We ran r²SCAN+rVV10 on a two-dimensional crystal of Bi<sub>2</sub>S<sub>3</sub> (bismuth sulfide) and found that its electron affinity is 5.34 eV.